Compound, System, Functional, Remark, Arrhenius activation energy of the reaction from the adsorbed state (250 °C) [eV], Log10 of the rate constant of the reaction from the adsorbed state in s⁻¹ (250 °C), "Log10 of the forward rate per site in s⁻¹, ignoring the reverse reaction (250 °C)"
amorphous HfO2 with 6.7 OH per nm², "reaction Hf(NMe2)4 → HfC8H24N4(H)* (in which the surface's O-H bond parts, with what it took from the surface in brackets; Hf(NMe2)4 = tetrakis(dimethylamido)hafnium) at a full inhibitor layer of p-toluidine (bound by toluidine + OH* → C7H8N* + H2O; 4.2 per nm²), 1.19 nm² cell, gas at 10 Pa", transition-state theory on optB88-vdW//r²SCAN+rVV10, not checked against measurements; a higher saddle may lie on the way; one patch of a glass that a learned potential made; with estimated vibrations, 3.05, -19.5, -26.8